According to DFT (PBEsol), Hf₅Si in R32, No. 155 (at the lattice parameters of Ti₅Si) has a computed VBM–CBM gap of 0.00 eV.
According to mBJ, BaO₈Sb₂Zr in P3̄m1, No. 164 has an electron effective mass m* of 0.64 mₑ.
According to HSE06 hybrid DFT, Li3SbSeS3 in Cm has a maximum zone-centre vibrational frequency of the computational cell of 376.1 cm⁻¹ and a mixing enthalpy with respect to I4̄2m Li₃SbS₄ and I4̄2m Li₃SbSe₄ of 1.917 meV/atom.
At the r²SCAN+rVV10 level, GaGeSbSe₄ in R3m, No. 160 shows a density ρ of 5.696 g/cm3, a nearest-neighbor distance averaged over all atoms of 2.646 Å, a unit-cell edge length a of 3.859 Å, a cell length c of 39.34 Å and a mean bond length between the Ga site and its 6 nearest neighbours of 2.652 Å.
According to DFT-LDA, BeHg₃S₃Te in R3m, No. 160 has a computed VBM–CBM gap of 0.25 eV.
At the r²SCAN+D3(BJ) level, AlPSSi in P3m1, No. 156 shows a formation energy per atom of -0.62 eV/atom.
According to r²SCAN+D3(BJ), HfS₄V in P6̄m2, No. 187 has a mean atomic volume of 19.9 Å^3/atom.
At the DFT (PBEsol) level, ordered Na₂Se₀.₂₅S₀.₇₅ in Pm3̄m, No. 221 shows an extraordinary minus ordinary refractive index of 0.000.
At the PET-OMAD-S (machine-learned potential) level, MoPt2-type Pt₂V shows a lowest ω_opt(Γ) (< 0 if imaginary) of 108.2 cm⁻¹.
At the r2SCAN meta-GGA level, La2YAlN in P4/mmm (remark: doubtful: the cell and its end members may not have kept one structure) shows a mixing enthalpy with respect to Pm3̄m La₃AlN and Pm3̄m Y₃AlN of 37.75 meV/atom.
According to HSE12s+SOC, AuNi₄Sn₃ in P4/mmm, No. 123 (at the lattice parameters of Ni₄AuGa₃) has a density of electronic states g(E) within roughly 0.2 eV on either side of the Fermi level of 0.240 states/eV per atom.
At the HSE06 hybrid DFT level, HNTi in F4̄3m, No. 216 (at the lattice parameters of ZrNH) shows a nearest-neighbor distance averaged over all atoms of 2.159 Å and a mean bond length between the Ti site and its 8 nearest neighbours of 2.159 Å.
At the PET-OMat-S (machine-learned potential) level, CaGa₂PtSn in Fmm2, No. 42 shows a maximum zone-centre vibrational frequency of the computational cell of 207.0 cm⁻¹.
According to MACE-MPA-0 (machine-learned potential), MnRh₂Ta in P4/mmm, No. 123 has an isotropic shear modulus μ (Hill approximation) of 98.22 GPa, a VRH Young's modulus of 255.9 GPa, a C11 of 283.1 GPa, a C12 of 151.7 GPa, a C13 of 183.4 GPa and a C33 of 372.2 GPa.
According to vdW-DF-cx, InLa₆Sn₃ in Pmm2, No. 25 has a computed VBM–CBM gap of 0.00 eV.
At the DFT (PBEsol) level, ordered Mg₀.₅Hg₀.₅Te in Pmn2₁, No. 31 shows an electron effective mass m* of 0.07 mₑ.
At the DFT (PBEsol) level, L12 Fe₃Ga (sheared by +4.5% between the [001] and [110] axes) shows a lowest ω_opt(Γ) (< 0 if imaginary) of 189.9 cm⁻¹.
At the PET-OMat-S (machine-learned potential) level, As₄GeHg₂Si in I4̄, No. 82 shows a formation energy per atom of 0.03 eV/atom.
At the PET-MAD-S 1.6+D3(BJ) (machine-learned potential) level, CsKRbSb in F4̄3m, No. 216 shows a formation energy per atom of -0.59 eV/atom.
At the r2SCAN meta-GGA level, ordered Mg₀.₇₅Cd₀.₂₅O in Pmmm, No. 47 (uniaxial ε_[100] = +1.5%, ε⊥ = 0) shows a computed minimum vertical band gap of 3.408 eV.
At the r2SCAN meta-GGA level, AsIn₄PSb₂ in I4̄, No. 82 (remark: doubtful: the gap is so narrow that the bands may be inverted) shows a hole effective mass mh* harmonically averaged over directions of 0.045 mₑ.
At the MACE-MPA-0 (machine-learned potential) level, Al₂As₅BGaIn in Cm, No. 8 ((001) biaxial strain, ε = +1%) shows a lowest ω_opt(Γ) (< 0 if imaginary) of 52.05 cm⁻¹.
According to DFT-LDA, B₆NP₅ in Pmm2, No. 25 (remark: doubtful: it includes the strain energy of another functional's geometry) has a formation energy per atom of -0.42 eV/atom.
According to DFT-LDA, CuPd₂Sn₄ in R3̄m, No. 166 (at 1 GPa) has a computed VBM–CBM gap of 0.00 eV.